crystal, space group, case, method, remark, result
orthorhombic La₂Co₃AgSi₄, "C222, #21", -, mBEEF, -, calculated VBM–CBM gap 0.00 eV
tetragonal SrCuSn, "P4/nmm, #129", -, PET-OMat-S (machine-learned potential), -, polycrystalline shear modulus in the Voigt-Reuss-Hill approximation 19.14 GPa; VRH Young's modulus 49.90 GPa; elastic stiffness coefficient c11 79.28 GPa; elastic stiffness coefficient c12 22.53 GPa; elastic stiffness coefficient c13 28.92 GPa; elastic stiffness coefficient c33 62.36 GPa
Sc3GaN4, I4/mmm, at 2.5 GPa, DFT-PBEsol, -, atomic volume 10.7 Å3/atom
hexagonal PuCl₃, "P6₃/m, #176", +4.5% isotropic strain within the (0001) plane, SOGGA, doubtful, electronic density of states near the Fermi level (within about 0.2 eV) 2.444 states/eV per atom; spin polarisation of the electronic states near the Fermi level 100 %
tetragonal CaCdO₂, "P4/mmm, #123", -, vdW-DF, -, mixing energy relative to CaO and CdO in the Fm3̄m structure -20.81 meV atom⁻¹
monoclinic FrAu₂CuSe₂, "C2/m, #12", uniaxial strain ∥ [010]: -1%, DFT-r2SCAN, -, distance from francium to the furthest atom in its first coordination sphere 4.591 Å
Be2SeS, Cmmm, -, DFT (LDA), -, electron effective mass m* 0.60 mₑ
orthorhombic SrPbHf₂S₅O, "Imm2, #44", -, DFT-PBEsol, doubtful, ⟨ε∞⟩ 9.416; n∞ (orientational average) 3.069
orthorhombic TaV₂W₃, "Amm2, #38", -, DFT-PBEsol, -, electronic density of states near the Fermi level (within about 0.2 eV) 0.815 states/eV per atom; polycrystalline shear modulus in the Voigt-Reuss-Hill approximation 80.95 GPa; VRH Young's modulus 219.7 GPa; isotropically averaged Drude plasma energy 6.729 eV; directionally averaged resistivity–mean free path product 6.799 10⁻¹⁶ Ω m²; ν (Hill average) 0.357
monoclinic InGa₂AsSb₂, "Cm, #8", -, PET-MAD-S 1.6 (machine-learned potential), -, enthalpy of formation -0.27 eV/atom
monoclinic ordered Si₁.₅Ge₀.₅C₃, "Cm, #8", -, DFT-HSE06, -, unit-cell edge length a 15.62 Å; b-axis length 3.027 Å; unit cell dimension c 4.410 Å; crystallographic density Dx 3.798 g/cm³; mean nearest-neighbour distance 1.731 Å; conventional unit cell angle β 106.3 °
rhombohedral Zn₂In₃AlO₈, "R3̄m, #166", -, DFT-PBEsol, -, bulk modulus B0 157 GPa
NiAs-type TiAs, P63/mmc, +1.5% shear strain between [11-20] and [1-100], WC, -, electronic density of states near the Fermi level (within about 0.2 eV) 0.807 states/eV per atom; Fermi-surface average of vF 2.926 10⁵ m/s
rhombohedral TiVC₂, "R3m, #160", -, DFT-HSE06, -, atomic volume 9.5 Å3/atom
orthorhombic B₃NP₂, "Imm2, #44", uniaxial strain ∥ [001]: +1.2%, DFT-HSE06, -, calculated smallest valence-to-conduction band gap at the same k-point 1.993 eV
orthorhombic LiAg₃TiSe₂S₂, "Cmm2, #35", -, r2SCAN+D3(BJ)-ATM, -, hole effective mass (harmonic mean over directions) 0.623 mₑ; maximum zone-centre phonon frequency ω_max of the modelled cell 356.8 1/cm
trigonal SrAg₂Se₂, "P3̄m1, #164", -, DFT-HSE06, -, enthalpy of formation -1.03 eV/atom
rhombohedral TiSiC₂, "R3m, #160", -, DFT-PBEsol, -, enthalpy of formation -0.09 eV/atom
orthorhombic WGeSi, "Fdd2, #43", -, DFT-r2SCAN, -, crystallographic density Dx 11.08 g/cm³; mean nearest-neighbour distance 2.626 Å; unit-cell edge length a 4.660 Å; b-axis length 9.054 Å; unit cell dimension c 8.084 Å; average of the 10 shortest interatomic distances from the W site 2.671 Å
rhombohedral MgTi₂C, "R3m, #160", -, DFT-r2SCAN, -, calculated VBM–CBM gap 0.00 eV
monoclinic ScTeBr, "C2/m, #12", -, rVV10, -, atomic volume 34.9 Å3/atom
Hg8S3Se5, R3m, -, Stillinger-Weber (force field), -, polycrystalline shear modulus in the Voigt-Reuss-Hill approximation 20.61 GPa; VRH Young's modulus 55.22 GPa; elastic stiffness coefficient c11 87.81 GPa; elastic stiffness coefficient c12 44.12 GPa; elastic stiffness coefficient c13 40.62 GPa; elastic stiffness coefficient c33 90.44 GPa
orthorhombic ordered YP₀.₇₅Sb₀.₂₅, "Cmmm, #65", -, DFT-HSE06, -, atomic volume 24.4 Å3/atom
monoclinic ZrSn₂S₂Se₄, "C2/m, #12", external pressure of 2 GPa, r2SCAN+rVV10+SOC, -, atomic volume 23.8 Å3/atom